First-principles data

bare Ru(0001) versus methylated amorphous SiO2 (a model of SiOCH), with 2.8 Si-CH3 and 1.4 OH per nm², initial uptake of bis(ethylcyclopentadienyl)ruthenium after the inhibitor 1,2-ethanedithiol (100 Pa; a full layer wherever it stays), at 10 Pa precursor / transition-state theory on r2SCAN+rVV10 (no better than guessing on published processes) (remark: this method missed its lab check on sticking probabilities; first steps on ideal surfaces, not a film's selectivity; one patch of a glass that a learned potential made; the limits are for a further step that takes 1 s or no time; the slab may have a lower form; this approach missed its lab check on selectivity; uptake on Ru(0001) is rough; uptake on SiOCH may be too high) / lower limit of log10 of the uptake rate on Ru(0001) over that on SiOCH (150 °C) 10.9 / upper limit of log10 of the uptake rate on Ru(0001) over that on SiOCH (150 °C) 14.8